Simulation summary

r2SCANh run on ordered Mg₂Zr₀.₅Ti₂.₅O₈ (space group Cm) finished: total magnetic moment per atom = 0.00 μB per atom
r2SCAN run on OsPt₁₅Si₈ (space group F4̄3m) finished: total magnetic moment per atom = 0.00 μB per atom